DFT results

amorphous In-Ga-Zn oxide (In:Ga:Zn = 3:1:1), In atom (bonded to 4 O at 1.99 to 2.10 Å), defect-free, quenched sample 6 by LAK on r2SCAN geometries (remark: such values missed their lab check, which had only other elements; a learned potential made the glass) => ¹¹⁵In quadrupole coupling C_Q (eQV_zz/h) -274 MHz
reaction in water with HF and SiF3(Si(GeH3)2(SiH3)) as reactants and SiF4 and SiH(GeH3)2(SiH3) as products, undissociated solutes at 1 mol L⁻¹ in pure water, no explicit solvent molecules by LC-ωPBE-D3(BJ)/SMD//B3LYP-D4 (remark: checked against only a few measurements; the continuum hydrates HF too weakly) => ΔG_rxn at 25 °C -99.4 kJ/mol
4H-SiC [P63mc], Cl on C's site next to P on Si's site, 4H polytype, charge 0, on the C site with 4 Si at 1.88 to 1.90 Å and the Si site with 4 C at 1.89 to 1.90 Å, atom: P with 3 C at 1.81 Å and 3 Si at 2.47 Å, part of the defect by r2SCAN ΔSCF (remark: such values missed their lab check, which had only other elements) => ΔEB(P 2p) relative to P_Si (q = +1) -2.00 eV, P 2p initial-state CLS vs. P_Si (q = +1) -1.75 eV, final-state component of the P 2p CLS (vs. P_Si with q = +1) -0.25 eV
initially bare monoclinic HfO2(-111), after adding 5.3 HF per nm², one impact of a neutral 25 eV Ar atom, impacting along the normal, with in-plane distances of 1.68 Å from H (0.8 Å below the surface top) and 1.51 Å from O (1.7 Å below the surface top), at 0 K by r2SCAN molecular dynamics (remark: one trajectory, not a mean) => maximum depth d_max of Ar below the topmost host atom (negative above it) 1.05 Å, distance of closest approach between the projectile and any F atom 2.82 Å, distance of closest approach between the projectile and any H atom 1.89 Å, distance of closest approach between the projectile and any Hf atom 1.60 Å, distance of closest approach between the projectile and any O atom 1.99 Å
Si(100)-(2×1), with one H on each dimer atom, gain peak (mostly the antisymmetric deformation of CH3 bonded to N) in the infrared difference spectrum (after less before, reacting groups only, field normal to the surface, 20 cm-1 line width) of the step Si-H* + HfCp(NMe2)3 → Si-Hf(C5H5)(NMe2)2* + HNMe2, 1.2 nm² cell by r2SCAN+rVV10 (remark: not checked against measurements; the product may have lower forms) => gain in integrated IR intensity per cell, taken as that of one line of matching height 2.4 km/mol
In-Ga-Zn oxide (amorphous, 10:1:1 metal atomic ratio), O atom (bonded to 3 In and 1 Zn; 2.58 Å from the defect) at an O vacancy (charge +2; the missing O was bonded to 4 In; nearest metals In at 2.1 Å, In at 2.2 Å, In at 2.5 Å, In at 2.6 Å and Zn at 3.4 Å) by r2SCAN (remark: not checked against measurements; a learned potential made the glass; without the cell's charged background, about 0.2 eV higher per unit of positive charge; with the core hole its sign may differ) => initial-state chemical shift of the O 1s binding energy from its mean in the defect-free film 0.58 eV, ΔEB(O 1s, initial state) with respect to the same site in the defect-free cell 0.44 eV
alpha-GaN, defect pair of an interstitial Li atom and Al replacing Ga, charge +1, atom: Li with 3 N at 1.95 to 1.97 Å and 6 Ga at 2.31 to 2.41 Å, part of the defect by r2SCAN => net Bader charge on Li in the ground state 0.81 e
the gas-phase abstraction Ir(Me-amd)(CO)2 + Cl → Ir(CH3NC(CH2)NCH3)(CO)2 + HCl, Me-amd: N,N'-dimethylacetamidinate by PBE0-D3(BJ)//ωB97X-D3(BJ) (remark: the same calculation in ωB97M-V missed its lab check on transition metals' reaction enthalpies) => H(products) − H(reactants) at 298 K -37.7 kJ/mol
additional C atom in a-Ta75Si25, single cell, most stable site, Ta neighbors at 2.15, 2.16, 2.16, 2.18, 2.23, 2.30 Å, ZPE not included by PBEsol on rescaled r2SCAN geometries (remark: not checked against measurements; a learned potential made the glass) => per-atom solution energy at the ground-state site, relative to diamond -1.77 eV
In-Ga-Zn oxide (amorphous, 2:1:2 metal atomic ratio), Ga atom (bonded to 4 O; to 5 O without the defect; 3.87 Å from the defect) at interstitial H (charge +1; as a hydroxyl; nearest metals Zn at 2.5 Å, In at 2.7 Å, Zn at 2.7 Å, In at 2.8 Å and In at 3.5 Å) by r2SCAN (remark: such values missed their lab check; a learned potential made the glass; includes a lasting rearrangement of the glass; the sign means little, as η is near 1) => ⁷¹Ga quadrupole coupling C_Q (eQV_zz/h) -20.0 MHz, asymmetry ηQ of the quadrupole coupling tensor 0.97
B on Si's site with added H near the SiO2/Si(001) interface, model 3, depth in Si = 3.5 Å, relative to interface 1 by HSE06 (remark: one site in one model) => spin-only total magnetic moment of the supercell, charge state 0 0.00 Bohr magnetons
Zr(NEtMe)4 adsorbed on hydroxylated bixbyite Y2O3(111), with 3.1 bridging OH per nm², not dissociated, surface concentration 0.52E14 cm-2 by ωB97M-V//r2SCAN+rVV10 (remark: not checked against measurements) => ΔE_ads (negative means binding) -2.45 eV